Simulation summary

Si40C44H60 model of a-SiC:H at 42 at% H, reaction Si-C + HBr → Si-Br + H-C of one molecule with one Si-C bond, at one 1.88 Å bond picked as typical, with the attacked Si bonded to 3 C and 1 Si, and the leaving C to 2 H and 2 Si at angles of 101°, 113° and 116° to the bond, with the molecule beside it, before it reacts by r²SCAN+rVV10 (remark: the glass is a bond-switching model) → Bader charge on Si at the site of attack 2.06 e, atoms-in-molecules (AIM) net charge of the leaving carbon -1.44 e, partial charge (Bader) on the molecule's Br -0.12 e, QTAIM charge of the transferred H atom 0.13 e